formula	symmetry	method	result
Mn₂Co₂GeSi	No. 26	r2SCAN meta-GGA	volume scaling exponent of the magnetic moment 0.31; modulus of hydrostatic compression 158 GPa
Sb(TeO₃)Cl	No. 62	r2SCAN+rVV10	hole effective mass along the a axis 1.1 m_e; hole mass parallel to the c-axis 2.4 m_e; hole eff. mass (b direction) 14 m_e
NbCo4Ga3	R-3m	r2SCAN meta-GGA	resistivity × MFP, worst axis 33.3 ×10⁻¹⁶ Ω m²; current spin polarization 51 %
ScAg₂Zn	No. 119	r2SCAN meta-GGA	real part of the dielectric function at 633 nm -5.1; imaginary part of the dielectric function at 633 nm 11
Hf₁₁Ga₁₀	No. 139	r2SCAN meta-GGA	Ga–Ga nearest-neighbor distance 2.58 Å; first-neighbor distance r(Hf–Ga) 2.60 Å
CaRh6Ge4	P-6m2	r2SCAN meta-GGA	average QTAIM charge of Ca 1.42 e; average QTAIM charge of Rh -0.43 e; average QTAIM charge of Ge 0.30 e
Y₂MgAl₂	No. 127	r2SCAN meta-GGA	calculated band gap Eg 0.0 eV
Hf₃Co₄Si₄	No. 71	r2SCAN meta-GGA	resistivity × MFP, worst axis 46.2 ×10⁻¹⁶ Ω m²; current spin polarization 15 %
CoPt	No. 141	r2SCAN meta-GGA	real part of the dielectric function at 633 nm -10; imaginary part of the dielectric function at 633 nm 29
C₁₆H₁₄K₂N₆O₅	No. 5	r2SCAN+rVV10	C46 1.5 GPa
NbNi₄Cu	No. 216	r2SCAN meta-GGA	real part of the dielectric function at 633 nm -7.7; imaginary part of the dielectric function at 633 nm 23
C₁₃H₁₇NO₂S	No. 2	r2SCAN+rVV10	electron effective mass 12.00 m_e
LaMg₂Cu₉	No. 194	r2SCAN meta-GGA	imaginary part of the interband dielectric function at 0.5 eV 162; imaginary part of the interband dielectric function at 0.75 eV 85; imaginary part of the interband dielectric function at 1 eV 48; imaginary part of the interband dielectric function at 1.25 eV 29; imaginary part of the interband dielectric function at 1.5 eV 17; imaginary part of the interband dielectric function at 2 eV 9.7
AgAu5Sb6	C2/m	r2SCAN meta-GGA	bulk modulus K 85 GPa
Ti₃V₂W(PO₄)₆	No. 146	r2SCAN+U	average QTAIM charge of Ti 2.37 e; average QTAIM charge of V 1.63 e; average QTAIM charge of W 2.19 e; average QTAIM charge of P 3.91 e; average QTAIM charge of O -1.50 e
Cs₂NpPuSe₄	No. 10	r2SCAN+rVV10	me* (DOS) 6.6 m_e; NC (300 K) 4.3e+20 cm^-3; energy separation to the next conduction band of the same spin 0.10 eV; energy of the opposite-spin conduction band minimum above the CBM 0.74 eV; valence-band hole effective mass 0.92 m_e; density of states effective mass of holes 1.1 m_e